Calculated properties

compound, space group, case, functional, remark, substitution energy [eV]
In3GaAl4P8, P3m1, "B_Al (site 2 of 4), 1 in every 12 substituted", mBEEF, doubtful: it includes the strain energy of another functional's geometry, 2.51